YAgSi (P6_3/mmc, hexagonal) by OFR2 => heat of formation -0.59 eV atom⁻¹
Ba4GeTeIBr (Imma, orthorhombic), Imma configuration, 100% heteroatomic pairs by PBEsol => heat of formation -1.49 eV atom⁻¹
B4P3Bi (I-42m, tetragonal) by SOGGA11 => heat of formation -0.08 eV atom⁻¹
Hf3Ti2In3 (Immm, orthorhombic) by HSE06 => heat of formation -0.18 eV atom⁻¹
LiSr2AgO4 (P4/mmm) by LDA => heat of formation -2.19 eV atom⁻¹
Zr3PdNi3Bi4 (Pm, monoclinic) by SCAN (remark: doubtful: it includes the strain energy of another functional's geometry) => heat of formation -0.38 eV atom⁻¹
YPt3Ge (P4mm, tetragonal) by HSE06 => heat of formation -1.08 eV atom⁻¹
Ir3CuAl4 (I4/mmm), I4/mmm order with 50% unlike pairs by HSE06 (remark: doubtful: it includes the strain energy of another functional's geometry) => heat of formation -0.93 eV atom⁻¹